When SrMgGaSn2 (I-4m2) is calculated with DFT-r2SCAN, the number of electrons in occupied 4s states per Ga atom is 1.3, the centre of gravity of the occupied Ga 4s states with respect to the Fermi energy is -6.36 eV, the number of electrons in occupied 4p states per Ga atom is 2.4, the centre of gravity of the occupied Ga 4p states with respect to the Fermi energy is -3.42 eV, the number of electrons in occupied 5s states per Sn atom is 1.6 and the centre of gravity of the occupied Sn 5s states with respect to the Fermi energy is -7.31 eV.
We ran r2SCAN+U on FeLiAs₂O₇ (C2) and found that its number of electrons in occupied 3d states per Fe atom is 5.6, its occupied Fe 3d band centre relative to the VBM is -5.33 eV, its number of electrons in occupied 4s states per As atom is 0.5, its occupied As 4s band centre relative to the VBM is -8.73 eV, its number of electrons in occupied 4p states per As atom is 1.2 and its occupied As 4p band centre relative to the VBM is -4.79 eV.
When Ga₄Rh₂CoSc (R3̄m) is calculated with DFT-r2SCAN, the number of electrons in occupied 4s states per Ga atom is 1.1, the centre of gravity of the occupied Ga 4s states with respect to the Fermi energy is -7.22 eV, the number of electrons in occupied 4p states per Ga atom is 2.2 and the centre of gravity of the occupied Ga 4p states with respect to the Fermi energy is -3.85 eV.
When NiBi₂GeO₆ (R3) is calculated with r2SCAN+U, the number of electrons in occupied 4s states per Ge atom is 0.6, the occupied Ge 4s band centre relative to the VBM is -7.81 eV, the number of electrons in occupied 4p states per Ge atom is 0.9, the occupied Ge 4p band centre relative to the VBM is -4.95 eV, the number of electrons in occupied 2p states per O atom is 5.0 and the occupied O 2p band centre relative to the VBM is -2.81 eV.
We ran DFT-r2SCAN on UMo6S8 (R-3) and found that its number of electrons in occupied 6d states per U atom is 2.0, its number of electrons in occupied 5f states per U atom is 3.1, its centre of gravity of the occupied U 5f states with respect to the Fermi energy is -0.41 eV, its number of electrons in occupied 4d states per Mo atom is 5.2, its centre of gravity of the occupied Mo 4d states with respect to the Fermi energy is -2.67 eV and its number of electrons in occupied 3p states per S atom is 4.5.
When NpTlLiI₆ (P3̄1c) is calculated with r2SCAN+U, the number of electrons in occupied 6s states per Tl atom is 2.0, the occupied Tl 6s band centre relative to the VBM is -3.98 eV, the number of electrons in occupied 6p states per Tl atom is 0.9, the number of electrons in occupied 6d states per Np atom is 2.3, the number of electrons in occupied 5f states per Np atom is 3.9 and the occupied Np 5f band centre relative to the VBM is -1.62 eV.
When Pb₂SrI₆ (C2/m) is calculated with r2SCAN+rVV10, the number of electrons in occupied 6s states per Pb atom is 2.0, the occupied Pb 6s band centre relative to the VBM is -6.76 eV, the number of electrons in occupied 6p states per Pb atom is 1.6, the number of electrons in occupied 5p states per I atom is 5.4 and the occupied I 5p band centre relative to the VBM is -1.38 eV.
When AgCuSn2Se4 (Fmm2) is calculated with r2SCAN+rVV10, the number of electrons in occupied 5p states per Sn atom is 2.0, the number of electrons in occupied 4p states per Se atom is 4.6 and the centre of gravity of the occupied Se 4p states with respect to the Fermi energy is -3.52 eV.
When Bi₂Eu₃S₄F₄ (I4/mmm) is calculated with r2SCAN+rVV10, the number of electrons in occupied 6p states per Bi atom is 2.0, the centre of gravity of the occupied Bi 6p states with respect to the Fermi energy is -4.57 eV, the number of electrons in occupied 3p states per S atom is 4.6, the centre of gravity of the occupied S 3p states with respect to the Fermi energy is -3.68 eV, the number of electrons in occupied 2p states per F atom is 5.5 and the centre of gravity of the occupied F 2p states with respect to the Fermi energy is -6.80 eV.
We ran DFT-r2SCAN on Ag2Au2Ge (C2/m) and found that its number of electrons in occupied 4p states per Ge atom is 3.0 and its centre of gravity of the occupied Ge 4p states with respect to the Fermi energy is -3.90 eV.
We ran r2SCAN+rVV10 on Na₂PtO₆H₆ (P3̄) and found that its number of electrons in occupied 5d states per Pt atom is 7.7, its occupied Pt 5d band centre relative to the VBM is -3.16 eV, its number of electrons in occupied 2p states per O atom is 5.0, its occupied O 2p band centre relative to the VBM is -3.60 eV, its number of electrons in occupied 1s states per H atom is 0.3 and its occupied H 1s band centre relative to the VBM is -6.22 eV.
When HfCoGe (Pnma) is calculated with DFT-r2SCAN, the number of electrons in occupied 4p states per Ge atom is 3.2 and the centre of gravity of the occupied Ge 4p states with respect to the Fermi energy is -3.73 eV.
When BiYTe₃ (R3m) is calculated with r2SCAN+rVV10, the number of electrons in occupied 4d states per Y atom is 1.9, the number of electrons in occupied 6s states per Bi atom is 2.0, the occupied Bi 6s band centre relative to the VBM is -10.95 eV, the number of electrons in occupied 6p states per Bi atom is 2.6, the number of electrons in occupied 5s states per Te atom is 1.8 and the occupied Te 5s band centre relative to the VBM is -10.53 eV.
When AcHAt₂ (R3m) is calculated with r2SCAN+rVV10, the number of electrons in occupied 6p states per At atom is 5.1 and the occupied At 6p band centre relative to the VBM is -1.13 eV.
When SnGaSe₃ (Cmc2₁) is calculated with r2SCAN+rVV10, the number of electrons in occupied 4s states per Ga atom is 1.0, the centre of gravity of the occupied Ga 4s states with respect to the Fermi energy is -7.84 eV, the number of electrons in occupied 4p states per Ga atom is 1.7, the number of electrons in occupied 5s states per Sn atom is 1.6, the centre of gravity of the occupied Sn 5s states with respect to the Fermi energy is -6.57 eV and the number of electrons in occupied 5p states per Sn atom is 1.9.
When Al(NH3)2Br3 (C2/m) is calculated with r2SCAN+rVV10, the number of electrons in occupied 3p states per Al atom is 0.9, the occupied Al 3p band centre relative to the VBM is -3.49 eV, the number of electrons in occupied 2p states per N atom is 4.3, the occupied N 2p band centre relative to the VBM is -6.47 eV, the number of electrons in occupied 1s states per H atom is 0.5 and the occupied H 1s band centre relative to the VBM is -7.25 eV.
We ran r2SCAN+rVV10 on ZnCaAsCl (R3̄m) and found that its number of electrons in occupied 3d states per Zn atom is 10, its occupied Zn 3d band centre relative to the VBM is -7.19 eV, its number of electrons in occupied 4s states per As atom is 1.8, its occupied As 4s band centre relative to the VBM is -10.87 eV, its number of electrons in occupied 4p states per As atom is 4.8 and its occupied As 4p band centre relative to the VBM is -2.57 eV.
When C13H10BrClN2PdS (P-1) is calculated with r2SCAN+rVV10, the number of electrons in occupied 3p states per Cl atom is 5.0 and the occupied Cl 3p band centre relative to the VBM is -3.47 eV.
When LuPt2B (P6222) is calculated with DFT-r2SCAN, the number of electrons in occupied 5d states per Lu atom is 2.1, the centre of gravity of the occupied Lu 5d states with respect to the Fermi energy is -3.38 eV, the number of electrons in occupied 4f states per Lu atom is 14, the centre of gravity of the occupied Lu 4f states with respect to the Fermi energy is -5.05 eV, the number of electrons in occupied 5d states per Pt atom is 8.8 and the centre of gravity of the occupied Pt 5d states with respect to the Fermi energy is -4.10 eV.
We ran DFT-r2SCAN on Cu₂CaSrSb₂ (P3̄m1) and found that its number of electrons in occupied 3d states per Cu atom is 9.8, its centre of gravity of the occupied Cu 3d states with respect to the Fermi energy is -3.49 eV, its number of electrons in occupied 5s states per Sb atom is 1.7, its centre of gravity of the occupied Sb 5s states with respect to the Fermi energy is -10.21 eV, its number of electrons in occupied 5p states per Sb atom is 4.7 and its centre of gravity of the occupied Sb 5p states with respect to the Fermi energy is -3.20 eV.
We ran DFT-r2SCAN on Ni6GeSi (P4/mmm) and found that its number of electrons in occupied 3p states per Si atom is 3.1 and its centre of gravity of the occupied Si 3p states with respect to the Fermi energy is -5.08 eV.
When In₅CuCa (P4/mmm) is calculated with DFT-r2SCAN, the number of electrons in occupied 3d states per Cu atom is 9.7, the centre of gravity of the occupied Cu 3d states with respect to the Fermi energy is -3.53 eV, the number of electrons in occupied 5s states per In atom is 1.3, the centre of gravity of the occupied In 5s states with respect to the Fermi energy is -5.36 eV, the number of electrons in occupied 5p states per In atom is 2.1 and the centre of gravity of the occupied In 5p states with respect to the Fermi energy is -3.14 eV.
When Sn₂Pt₅Y (Immm) is calculated with DFT-r2SCAN, the number of electrons in occupied 5p states per Sn atom is 2.5 and the centre of gravity of the occupied Sn 5p states with respect to the Fermi energy is -4.18 eV.
We ran DFT-r2SCAN on GaCo₂Y (R3̄m) and found that its number of electrons in occupied 4p states per Ga atom is 2.8 and its centre of gravity of the occupied Ga 4p states with respect to the Fermi energy is -3.06 eV.
We ran DFT-r2SCAN on Pd₂ScCa₂ (P4/mbm) and found that its number of electrons in occupied 3d states per Sc atom is 1.7, its centre of gravity of the occupied Sc 3d states with respect to the Fermi energy is -1.52 eV, its number of electrons in occupied 4d states per Pd atom is 9.5 and its centre of gravity of the occupied Pd 4d states with respect to the Fermi energy is -3.16 eV.
When AlBa₃N₃ (P6₃/m) is calculated with DFT-r2SCAN, the number of electrons in occupied 5p states per Ba atom is 5.9, the occupied Ba 5p band centre relative to the VBM is -12.23 eV, the number of electrons in occupied 3p states per Al atom is 1.2, the occupied Al 3p band centre relative to the VBM is -2.14 eV, the number of electrons in occupied 2p states per N atom is 4.6 and the occupied N 2p band centre relative to the VBM is -1.11 eV.
When IrRhBaGe₂ (I4̄m2) is calculated with DFT-r2SCAN, the number of electrons in occupied 4s states per Ge atom is 1.6, the centre of gravity of the occupied Ge 4s states with respect to the Fermi energy is -9.02 eV, the number of electrons in occupied 4p states per Ge atom is 3.0 and the centre of gravity of the occupied Ge 4p states with respect to the Fermi energy is -3.47 eV.
When In₁₁Ni₄Mg₉ (Cmmm) is calculated with DFT-r2SCAN, the number of electrons in occupied 3d states per Ni atom is 9.0, the centre of gravity of the occupied Ni 3d states with respect to the Fermi energy is -1.89 eV, the number of electrons in occupied 5s states per In atom is 1.4, the centre of gravity of the occupied In 5s states with respect to the Fermi energy is -5.86 eV, the number of electrons in occupied 5p states per In atom is 2.7 and the centre of gravity of the occupied In 5p states with respect to the Fermi energy is -3.36 eV.
When RhCu₃Ba₂F₁₂ (R3̄m) is calculated with r2SCAN+U, the number of electrons in occupied 2p states per F atom is 5.6 and the centre of gravity of the occupied F 2p states with respect to the Fermi energy is -5.29 eV.
When ScNaGe₂O₆ (C2/c) is calculated with DFT-r2SCAN, the number of electrons in occupied 3d states per Sc atom is 1.2, the occupied Sc 3d band centre relative to the VBM is -2.34 eV, the number of electrons in occupied 4s states per Ge atom is 0.5, the occupied Ge 4s band centre relative to the VBM is -6.90 eV, the number of electrons in occupied 4p states per Ge atom is 1.0 and the occupied Ge 4p band centre relative to the VBM is -3.72 eV.
When CrAs₂ (C2/m) is calculated with DFT-r2SCAN, the number of electrons in occupied 3d states per Cr atom is 5.1, the centre of gravity of the occupied Cr 3d states with respect to the Fermi energy is -2.11 eV, the number of electrons in occupied 4s states per As atom is 1.7, the centre of gravity of the occupied As 4s states with respect to the Fermi energy is -11.06 eV, the number of electrons in occupied 4p states per As atom is 3.4 and the centre of gravity of the occupied As 4p states with respect to the Fermi energy is -3.66 eV.
When Pt₈CoCr₂ (C2/m) is calculated with DFT-r2SCAN, the number of electrons in occupied 3d states per Cr atom is 4.9, the centre of gravity of the occupied Cr 3d states with respect to the Fermi energy is -2.25 eV, the number of electrons in occupied 3d states per Co atom is 7.5, the centre of gravity of the occupied Co 3d states with respect to the Fermi energy is -2.83 eV, the number of electrons in occupied 5d states per Pt atom is 9.0 and the centre of gravity of the occupied Pt 5d states with respect to the Fermi energy is -3.64 eV.